Computed values

* L12 Ag3Mg: r2SCAN+SOC + Boltzmann transport (remark: the same calculation in r2SCAN missed its lab check) ρph(295 K) 3.07 μΩ·cm, ρph(373 K) 3.91 μΩ·cm, ρph(673 K) 7.19 μΩ·cm
* cubic Al2PtLi [Fm-3m, no. 225]: RPBE + Boltzmann transport with electron-phonon scattering (remark: the same calculation in r2SCAN missed its lab check) ρph(295 K) 6.89 μΩ·cm, electron mean free path λ at 295 K, from the ρλ product and the phonon-limited resistivity 15.8 nm
* orthorhombic NiLaC2 [Amm2, no. 38], a is the shortest and c the longest lattice vector: PBEsol + Boltzmann transport with electron-phonon scattering (remark: the same calculation in r2SCAN missed its lab check) phonon-limited electrical resistivity along a at 295 K 68.0 μΩ·cm, b-axis phonon-limited resistivity at 295 K 84.5 μΩ·cm, ρph along the c axis at 295 K 89.3 μΩ·cm, phonon-limited resistivity 3/Tr(σ) at 295 K 79.5 μΩ·cm, electron mean free path λ at 295 K, from the ρλ product and the phonon-limited resistivity 2.02 nm
* hexagonal Ni4YB [P6/mmm, no. 191]: r2SCAN + Boltzmann transport (remark: this method missed its lab check) phonon-limited electrical resistivity along a at 295 K 28.5 μΩ·cm, ρph along the c axis at 295 K 9.84 μΩ·cm, orientationally averaged phonon-limited resistivity at 295 K 17.4 μΩ·cm
* Ti2SnC MAX phase [P63/mmc]: r2SCAN + Boltzmann transport with electron-phonon scattering (remark: this method missed its lab check) phonon-limited electrical resistivity along a at 295 K 11.0 μΩ·cm, ρph along the c axis at 295 K 27.3 μΩ·cm, phonon-limited resistivity 3/Tr(σ) at 295 K 13.7 μΩ·cm, electron mean free path λ at 295 K, from the ρλ product and the phonon-limited resistivity 9.63 nm
* CsCl-type PdLu: r2SCAN+SOC + Boltzmann transport (remark: the same calculation in r2SCAN missed its lab check) ρph(295 K) 8.20 μΩ·cm, ρph(373 K) 10.4 μΩ·cm, ρph(673 K) 18.9 μΩ·cm
* hexagonal close-packed Re: PBEsol + Boltzmann transport with electron-phonon scattering (remark: the lattice has imaginary phonons at 295 K in one or more functionals) phonon-limited electrical resistivity along a at 295 K 13.9 μΩ·cm, ρph along the c axis at 295 K 9.74 μΩ·cm, phonon-limited resistivity 3/Tr(σ) at 295 K 12.2 μΩ·cm, electron mean free path λ at 295 K, from the ρλ product and the phonon-limited resistivity 4.80 nm
* D022-TiGa3 [I4/mmm]: PBEsol + Boltzmann transport with electron-phonon scattering (remark: the same calculation in r2SCAN missed its lab check) phonon-limited electrical resistivity along a at 295 K 11.1 μΩ·cm, ρph along the c axis at 295 K 12.4 μΩ·cm, phonon-limited resistivity 3/Tr(σ) at 295 K 11.5 μΩ·cm, electron mean free path λ at 295 K, from the ρλ product and the phonon-limited resistivity 12.4 nm
* LiCu2Si [Fm-3m]: RPBE + Boltzmann transport with electron-phonon scattering (remark: the same calculation in r2SCAN missed its lab check) ρph(295 K) 5.95 μΩ·cm, electron mean free path λ at 295 K, from the ρλ product and the phonon-limited resistivity 15.8 nm
* delta-SnAu [P63/mmc, no. 194]: PBEsol + Boltzmann transport (remark: the same calculation in r2SCAN missed its lab check) phonon-limited electrical resistivity along a at 295 K 9.64 μΩ·cm, ρph along the c axis at 295 K 13.5 μΩ·cm, orientationally averaged phonon-limited resistivity at 295 K 10.7 μΩ·cm
* monoclinic Mo3Al8 [C2/m, no. 12]: PBEsol + Boltzmann transport (remark: the same calculation in r2SCAN missed its lab check; it has a gap in HSE06, so may be no metal) ρxx at 295 K (phonon-limited, along a) 178 μΩ·cm, phonon-limited resistivity at 295 K, yy component, along b 298 μΩ·cm, electron–phonon-limited resistivity ρzz(295 K) 209 μΩ·cm, phonon-limited resistivity at 295 K, xz component -43.6 μΩ·cm, orientationally averaged phonon-limited resistivity at 295 K 209 μΩ·cm
* orthorhombic BaSi [Cmcm, no. 63], c < a < b setting: PBEsol + Boltzmann transport with electron-phonon scattering (remark: the same calculation in r2SCAN missed its lab check) phonon-limited electrical resistivity along a at 295 K 114 μΩ·cm, b-axis phonon-limited resistivity at 295 K 168 μΩ·cm, ρph along the c axis at 295 K 28.8 μΩ·cm, phonon-limited resistivity 3/Tr(σ) at 295 K 60.8 μΩ·cm, electron mean free path λ at 295 K, from the ρλ product and the phonon-limited resistivity 7.35 nm
* fcc La: RPBE + Boltzmann transport with electron-phonon scattering (remark: the structure isn't fully relaxed; the lattice has imaginary phonons at 295 K in one or more functionals; the mean free path is too short for Boltzmann transport to be reliable) ρph(295 K) 87.0 μΩ·cm, electron mean free path λ at 295 K, from the ρλ product and the phonon-limited resistivity 0.983 nm
* Ga-I, axes a < c < b: RPBE + Boltzmann transport with electron-phonon scattering phonon-limited electrical resistivity along a at 295 K 9.39 μΩ·cm, b-axis phonon-limited resistivity at 295 K 56.8 μΩ·cm, ρph along the c axis at 295 K 20.3 μΩ·cm, phonon-limited resistivity 3/Tr(σ) at 295 K 17.3 μΩ·cm, electron mean free path λ at 295 K, from the ρλ product and the phonon-limited resistivity 9.51 nm
* cubic Rh2LiGe [Fm-3m, no. 225]: RPBE + Boltzmann transport with electron-phonon scattering (remark: the same calculation in r2SCAN missed its lab check) ρph(295 K) 3.93 μΩ·cm, electron mean free path λ at 295 K, from the ρλ product and the phonon-limited resistivity 29.0 nm
* tetragonal BeTa2 [I4/mcm, no. 140]: RPBE + Boltzmann transport (remark: the same calculation in r2SCAN missed its lab check; the mean free path is too short for Boltzmann transport to be reliable) phonon-limited electrical resistivity along a at 295 K 39.6 μΩ·cm, ρph along the c axis at 295 K 24.3 μΩ·cm, orientationally averaged phonon-limited resistivity at 295 K 32.7 μΩ·cm
* B1 LuS: PBEsol + Boltzmann transport (remark: the same calculation in r2SCAN missed its lab check; the mean free path is too short for Boltzmann transport to be reliable) ρph(295 K) 19.1 μΩ·cm, ρph(373 K) 24.4 μΩ·cm, ρph(673 K) 44.2 μΩ·cm
* CsCl-type CdSc: RPBE + Boltzmann transport with electron-phonon scattering (remark: the same calculation in r2SCAN missed its lab check) ρph(295 K) 19.3 μΩ·cm, electron mean free path λ at 295 K, from the ρλ product and the phonon-limited resistivity 6.20 nm
* ZrCuSiP [P4/nmm]: r2SCAN + Boltzmann transport with electron-phonon scattering (remark: this method missed its lab check) phonon-limited electrical resistivity along a at 295 K 12.0 μΩ·cm, ρph along the c axis at 295 K 33.2 μΩ·cm, phonon-limited resistivity 3/Tr(σ) at 295 K 15.2 μΩ·cm, electron mean free path λ at 295 K, from the ρλ product and the phonon-limited resistivity 20.3 nm
* CsCl-type GaIr: r2SCAN + Boltzmann transport with electron-phonon scattering (remark: this method missed its lab check) ρph(295 K) 10.7 μΩ·cm, electron mean free path λ at 295 K, from the ρλ product and the phonon-limited resistivity 17.4 nm
* 1T-PtTe2: r2SCAN + Boltzmann transport with electron-phonon scattering (remark: this method missed its lab check; without dispersion, so weakly bound layers or chains may lie too far apart) phonon-limited electrical resistivity along a at 295 K 32.9 μΩ·cm, ρph along the c axis at 295 K 32.0 μΩ·cm, phonon-limited resistivity 3/Tr(σ) at 295 K 32.6 μΩ·cm, electron mean free path λ at 295 K, from the ρλ product and the phonon-limited resistivity 7.32 nm
* NiAs-type SnCu [P63/mmc, no. 194]: r2SCAN + Boltzmann transport with electron-phonon scattering (remark: this method missed its lab check) phonon-limited electrical resistivity along a at 295 K 5.36 μΩ·cm, ρph along the c axis at 295 K 7.14 μΩ·cm, phonon-limited resistivity 3/Tr(σ) at 295 K 5.85 μΩ·cm, electron mean free path λ at 295 K, from the ρλ product and the phonon-limited resistivity 15.6 nm
* hcp Cd: RPBE + Boltzmann transport with electron-phonon scattering (remark: the phonons aren't converged) phonon-limited electrical resistivity along a at 295 K 15.8 μΩ·cm, ρph along the c axis at 295 K 29.5 μΩ·cm, phonon-limited resistivity 3/Tr(σ) at 295 K 18.7 μΩ·cm, electron mean free path λ at 295 K, from the ρλ product and the phonon-limited resistivity 5.92 nm
* cubic Pb3Y [Pm-3m, no. 221]: PBEsol + Boltzmann transport with electron-phonon scattering (remark: the same calculation in r2SCAN missed its lab check) ρph(295 K) 23.4 μΩ·cm, electron mean free path λ at 295 K, from the ρλ product and the phonon-limited resistivity 4.29 nm